Computed values

- PaLa2Cs2Se6 (space group C2/m): r2SCAN+rVV10 phonon free energy at 50 K 18 meV per atom, phonon free energy at 100 K 11 meV per atom, phonon free energy at 200 K -19 meV per atom, phonon free energy at 298 K -60 meV per atom, phonon free energy at 600 K -231 meV per atom, phonon free energy at 1000 K -517 meV per atom
- SnGa5Y3O14 (space group P321): DFT (r2SCAN) largest purely electronic Pockels coefficient r_el 0.69 pm/V